We ran HSE06 hybrid DFT on a vacant O site near the interface of (001)-oriented monoclinic ZrO2 on amorphous SiO2 (d = 1.8 Å from interface 2 into the monoclinic ZrO2 layer, site with 3 Zr nearest neighbours) (remark: one site in one model; not converged with the cell's size; this method missed its lab check; includes rebonding) and found that its ε_opt(+2→+1) above the m-ZrO2 VBM is 5.26 eV, its Franck-Condon relaxation energy in charge state +1 after the vertical transition from +2 is 1.14 eV, its ε_opt(+1→+2) above the m-ZrO2 VBM is 2.45 eV, its Franck-Condon relaxation energy in charge state +2 after the vertical transition from +1 is 1.67 eV and its total mass-weighted displacement, +2/+1 is 13.6 amu^½ Å.